Calculated properties

With DFT-r2SCAN, we obtain for Cr substituting for Ta (6-fold site) in TaN in P-62m (11.1% Cr) an a of 5.185 angstrom, a c lattice constant of 2.894 angstrom and a relative variation of the volume per atom of -1.135 %. With DFT-HSE06, we obtain for the (001) surface of La3GeS2 in Immm (12.5 Å thick film) a D(E) averaged from about 0.2 eV below to about 0.2 eV above EF of 0.291 states/eV per atom. With DFT-r2SCAN, we obtain for the (010) surface of Zr6IrCu5 in Cmmm (6.8 Å thick film) a work function Φ of 3.71 eV. With TASK, we obtain for Sr3Al2O6 in I4/mmm an average electron effective mass of 1.18 m₀. With DFT-PBEsol, we obtain for LaPd4Al in Cmmm a D(E) averaged from about 0.4 eV below to about 0.4 eV above EF of 0.357 states/eV per atom. Calculations on YSiO in R-3m with EV93 yield a reciprocal of the direction-averaged inverse hole effective mass of 0.977 m₀. With DFT-r2SCAN, we obtain for the neutral He interstitial (He_{i}) in ordered Sr0.75Ca0.25O in Pm-3m (32-atom supercell, elemental reference states) a formation enthalpy of 1.18 eV. Calculations on Y5InTe4 in I4/m with HISS yield a computed band gap Eg of 0.00 eV. With DFT-PBEsol, we obtain for Cd incorporated on the In sublattice (CdIn) (next to 6 Cu) in CoCuIn2 in P6/mmm (1 out of 18) (remark: doubtful) a total magnetic moment per cell of 9.08 μB. With optPBE-vdW, we obtain for the (100) surface of YTe2 in P4/nmm (15.3 Å thick film) a work function Φ of 5.05 eV. Calculations on Ca3Y3P3TeS2 in Cm with DFT-r2SCAN yield a bulk modulus B of 65 GPa. Calculations on NbPtGe in Pnma with DFT-r2SCAN yield a θD from the mean sound velocity of 291.0 K. With DFT-PBEsol, we obtain for a (100) film of PtTe5 (about 10 Å thick, with S for the outermost Te) a D(E) averaged from about 0.2 eV below to about 0.2 eV above EF of 0.431 states/eV per atom. Calculations on LaRhNiP2 in P4/nmm with DFT-r2SCAN yield a computed band gap Eg of 0.00 eV. Calculations on Ta3W3Si2Ge in P-62m with DFT-PBEsol yield a ΔEf of -0.32 eV/atom. With DFT-PBEsol, we obtain for a neutral Zr vacancy (VZr) in MgZr2Al in P4/mmm (simulation box of 36 atoms) a D(E) averaged from about 0.4 eV below to about 0.4 eV above EF of 0.813 states/eV per atom.